Computed values

α-molybdenum disilicide (110) in No. 139 (11.3 Å thick) was studied in PBE, where its density of states at the Fermi level equals 0.330 states/eV per atom.

NbTaN₂ (112̄0) in No. 187 (7.4 Å thick) was studied in PBEsol (remark: doubtful), where its density of states at the Fermi level equals 0.370 states/eV per atom.